Computed values

At the PBEsol level, GeHfCSn (R3m) (at 1 gigapascals) shows a volume of 20.2 Å³/atom.